Computed values

Mg2ZrN2 in P-3m1, #164, -3% strain along the [0001] axis, no transverse cell relaxation / DFT (PBEsol) / density of electronic states g(E) within roughly 0.2 eV on either side of the Fermi level: 0.247 states/eV per atom / strain-induced change in total energy: 8.486 meV per atom / uniaxial stress σ (positive in tension): -6.897 GPa
Mg3ZnO4 in C2/m, #12, +1.6% biaxial (010) strain at constant perpendicular cell length / mTASK / calculated minimum direct band gap: 5.559 eV
Al5PAs3Sb in R3m, #160 / DFT (r2SCAN) / me*: 0.34 m0
In4AlPSb4 in R3m, #160 / WC / density of electronic states g(E) within roughly 0.2 eV on either side of the Fermi level: 0.038 states/eV per atom
CsRbMg2Cl6 in Fm-3m, #225 / r²SCAN+D3(BJ)-ATM (remark: doubtful) / directional harmonic mean hole mass ⟨1/mh*⟩⁻¹: 1.295 m0
ScGeTe3 in P-31m / rVV10 (remark: without LO-TO splitting) / highest-frequency Γ mode without LO–TO splitting: 270 cm^-1
BaPtSi3 in I4mm / r²SCAN+SOC / density of electronic states g(E) within roughly 0.2 eV on either side of the Fermi level: 0.310 states/eV per atom
Li6ZrSn in Amm2, #38 / DFT (r2SCAN) / formation energy per atom: -0.05 eV per atom